DFT results

## Th3Pt4 in R-3
r²SCAN results
cell parameter a: 13.80 Å
c-axis length: 5.784 Å

## NaSeAsS in Cc, Rb substituting for Na, 1 in 8
HSE06 results
calculated largest E_g near the Fermi energy: 1.799 eV
calculated occupied-unoccupied gap: 1.799 eV

## RhNi4 in I4/m, (110) facet, slab thickness = 7.9 Å
PBEsol results
mean nearest-neighbor separation: 2.423 Å
film thickness (nucleus to nucleus): 6.872 Å
shortest interatomic contact: 2.400 Å

## Bi2STeI2, substitutional Br impurity at the I site (site 2 of 2) in a sheet, 1 of 12 replaced
vdW-DF-cx results
remark: doubtful
E_vac − E_VBM: 6.23 eV

## V5PtC2 in Immm
HSE06 results
calculated band gap: 0.00 eV

## Tl3ClBr2 in Immm, (100) facet, slab thickness = 11.5 Å
r²SCAN results
E_vac − E_VBM: 5.49 eV

## MgScZr2C in P4/mmm, substitutional Si impurity at the C site, 1 of 6 replaced
r²SCAN results
cell parameter a: 4.679 Å
c-axis length: 4.639 Å
average distance from the impurity site to the 6 nearest atoms: 2.512 Å
per-atom volume change ΔV/V_0: 4.635 %

## Sc2GeTe in R-3m
r²SCAN results
density of states N(E) averaged over approximately E_F ± 0.4 eV: 0.167 states/eV per atom

## Sr3Au2Sn2 in C2/m
PET-OMat-S (machine-learned potential) results
E_form: -0.71 eV/atom

## Ca2Zn4AlGe3 in P-4m2, neutral Ge-on-Al antisite, 40-atom cell, from the pure elements
PBEsol results
formation enthalpy: 0.04 eV

## SrCaO4 in C2/m
r²SCAN+D4 results
remark: doubtful: it relaxed to a cell whose proportions differ from the given one's by over 8%
harmonic average of the effective mass of holes over crystal directions: 2.554 m_0

## K2AlF6 in P-3m1, (11-20) facet, slab thickness = 11.2 Å
PBEsol results
remark: doubtful: a missing or small moment may come from starting with too little spin, or none
density of states N(E) averaged over approximately E_F ± 0.2 eV: 1.388 states/eV per atom

## Cu3Au-type Ni3In, substitutional Sn impurity at the Ni site, 1 of 24 replaced
PBEsol results
density of states N(E) averaged over approximately E_F ± 0.4 eV: 1.163 states/eV per atom
DOS spin polarization near E_F: -1.31 %
largest local magnetic moment (spin contribution): 0.027 μB

## Zr2SnPtSe8 in P3m1, neutral Se vacancy (site 8 of 8), 36-atom cell
r²SCAN+D3(BJ) results
average outward relaxation of the first-neighbor shell around the defect: -0.001 Å
largest atomic shift in the host crystal: 0.088 Å

## Na2AgCl3 in C2/m
HSE06 results
calculated band gap: 4.01 eV

## NbBr2I2 in Immm
GW (G0W0 from r²SCAN) results
calculated largest E_g near the Fermi energy: 1.728 eV
calculated occupied-unoccupied gap: 1.728 eV